Computed values

Compound & Space group & Case & Functional & Remark & Result \\
\hline
AgTe2Se & I4/mmm & -4.5% uniaxial strain along [001], other dimensions held & GGA-PBEsol & doubtful & strain energy E$_s$ 18.82 meV/atom \\
CaMgZn$_4$As$_4$ & P2/m, no. 10 & -2.4% biaxial strain parallel to (001) & PET-OMAD-S (machine-learned potential) & - & strain energy E$_s$ 9.238 meV/atom; average in-plane normal stress (+ tensile, − compressive) -3.214 GPa \\
rubidium auride (RbAu) & Pm$\bar{3}$m, no. 221 & -3% biaxial strain parallel to (001) & GGA-PBEsol & - & strain energy E$_s$ 4.288 meV/atom; average in-plane normal stress (+ tensile, − compressive) -0.689 GPa \\
chalcopyrite silver aluminum selenide & - & -1.5% biaxial strain parallel to (100) & GGA-PBE & - & strain energy E$_s$ 2.009 meV/atom; average in-plane normal stress (+ tensile, − compressive) -0.853 GPa \\
Ta$_2$V$_3$CN$_4$ & P3m1, no. 156 & +1.2% biaxial strain parallel to (10$\bar{1}$0) & PET-OMat-S (machine-learned potential) & - & strain energy E$_s$ 6.680 meV/atom; average in-plane normal stress (+ tensile, − compressive) 8.818 GPa \\
hexagonal close-packed thallium & - & +1% biaxial strain parallel to (0001) & PET-OMAD-S (machine-learned potential) & - & strain energy E$_s$ 0.758 meV/atom; average in-plane normal stress (+ tensile, − compressive) 0.415 GPa \\
B1 lead sulfide & - & +1.2% strain applied along the [111] axis & PET-MAD-S 1.6 (machine-learned potential) & - & strain energy E$_s$ 0.526 meV/atom; σ (uniaxial, tension positive) 0.538 GPa \\
t-zirconia & - & -3% biaxial strain parallel to (001) & r²SCAN+SOC & - & strain energy E$_s$ 38.48 meV/atom; average in-plane normal stress (+ tensile, − compressive) -18.88 GPa \\
TaNbN$_2$ & Imm2, no. 44 & +3% strain applied along the [001] axis & MACE-MPA-0 (machine-learned potential) & - & strain energy E$_s$ 15.38 meV/atom; σ (uniaxial, tension positive) 14.94 GPa \\
LaYTa$_2$O$_8$ & C2, no. 5 & -2.4% biaxial strain parallel to (100) & SevenNet-l3i5 (machine-learned potential) & - & strain energy E$_s$ 11.85 meV/atom; average in-plane normal stress (+ tensile, − compressive) -6.176 GPa \\
ZrTi3O8 & P2/m & -3% biaxial strain in the (010) plane, other dimensions held & GFN1-xTB (tight binding) & - & strain energy E$_s$ 21.15 meV/atom; average in-plane normal stress (+ tensile, − compressive) -12.30 GPa \\
copper indium telluride (CuInTe$_2$) & R3m, no. 160 & under biaxial strain of +1.6% in the (0001) plane, other dimensions fixed & PET-OMAD-S (machine-learned potential) & - & strain energy E$_s$ 5.073 meV/atom; average in-plane normal stress (+ tensile, − compressive) 1.648 GPa \\